When LuOCl (lutetium oxychloride) (P4/nmm, #129) is calculated with HSE06@PBE, the calculated direct band gap is 6.395 eV.
We ran DFT-PBE on GeSi3 (C2/m, #12) and found that its average volume per atom is 21 Å3/atom.
We ran DFT-PBEsol on V3Mn3Sn2 (Amm2) (+1.6% biaxial strain in the (001) plane) and found that its calculated bandgap is 0.0 eV.
When WMo (Imma, #74) is calculated with DFT (LDA), the density of states N(E) averaged over approximately EF ± 0.2 eV is 0.534 states/eV per atom.
We ran DFT (r2SCAN) on TiMoN (I-4m2) (-1.6% biaxial strain in the (001) plane) and found that its density of states N(E) averaged over approximately EF ± 0.2 eV is 0.427 states/eV per atom, its E(ε) − E(0) is 9.255 meV per atom and its average in-plane normal stress (+ tensile, − compressive) is -8.120 GPa.
When Y6ScGaN8 (P2/m) is calculated with LAK, the mh* (harmonic average over directions) is 0.432 m0.
We ran PET-OMat-S (machine-learned potential) on Se (selenium) (Pbam, #55) (remark: doubtful: it includes the strain energy of another functional's geometry) and found that its relative energy E_rel (reference: P3121 structure) is 146.6 meV per atom.
We ran DFT-PBEsol on CoPtCu6 (P-6m2, #187) and found that its magnetic moment per atom is 0.2 μ_B/atom.
When Cd3Se2Te (P3m1, #156) (+1% isotropic strain within the (0001) plane) is calculated with bond-order (force field), the lowest Γ-point phonon frequency excluding acoustic modes (imaginary reported as negative) is 46.83 cm-1.
When CaPbTi2O6 (P4mm, #99) (+1.5% strain applied along the [110] axis) is calculated with DFT-PBEsol (remark: doubtful), the me* is 0.87 m0.
When Hf3ZrO8 (P-42m, #111) (+1% isotropic strain within the (001) plane) is calculated with HSE06@PBE, the calculated direct band gap is 6.309 eV.
When Al2SeS (P3m1, #156) is calculated with PET-OMat-S+D3(BJ) (machine-learned potential), the formation enthalpy is -0.8 eV/atom.
When CdHgZn2S4 (P3m1, #156) (ordering with P3m1 symmetry, 10% of pairs unlike) is calculated with DFT-PBEsol, the average volume per atom is 22 Å3/atom.
We ran revPBE+D3(BJ) on BaSr3Si4N8 (Cm, #8) (+3% biaxial (001) strain at constant perpendicular cell length) and found that its me* is 0.40 m0.
We ran GW (G₀W₀@PBE) on In2GaAlAs4 (Pmm2) (-2.4% biaxial strain in the (100) plane) and found that its calculated direct band gap is 0.938 eV.
We ran DFT (r2SCAN) on Ta2WN3 (P3, #143) and found that its density of states N(E) averaged over approximately EF ± 0.4 eV is 0.359 states/eV per atom.
We ran PBE+rVV10L on WVS2Se2 (P3m1) (+2% biaxial strain in the (0001) plane) and found that its magnetic moment per atom is 0.1 μ_B/atom.
We ran DFT-PBEsol on MnZnAl4Te8 (C2, #5) (+1% isotropic strain within the (001) plane) and found that its magnetic moment per atom is 0.4 μ_B/atom.
We ran LAK on alpha-magnesium bismuthide (remark: doubtful: it includes the strain energy of another functional's geometry) and found that its formation enthalpy is -0.1 eV/atom. In experiments on it, the formation enthalpy is -126.8 kJ/mol.
When ScCu2GaO4 (P-3m1, #164) (+3% biaxial (0001) strain at constant perpendicular cell length) is calculated with DFT (r2SCAN) (remark: doubtful), the mh* (harmonic average over directions) is 2.830 m0.
When LuAuSn (F-43m) (at 3 GPa) is calculated with PW91, the density of states N(E) averaged over approximately EF ± 0.2 eV is 0.071 states/eV per atom.
When Ru6Rh7Co (P3m1, #156) (+2% isotropic strain within the (0001) plane) is calculated with DFT-PBE, the magnetic moment per atom is 0.1 μ_B/atom.
When half-Heusler GdNiBi is calculated with DFT (r2SCAN), the magnetic moment per atom is 2.3 μ_B/atom.
We ran PW91 on ZrWN (P3m1, #156) and found that its density of states N(E) averaged over approximately EF ± 0.2 eV is 0.328 states/eV per atom and its ⟨vF⟩ is 6.035 10⁵ m/s.